Computed values

| compound | system | functional | shortest bond from adsorbate O to surface Cu [Å] |
|---|---|---|---|
| atomic O adsorbed on Cu(100), with half a layer of Cl in fourfold hollows (c(2×2)) | θ = 0.99 nm⁻² | vdW-DF2 | 2.03 |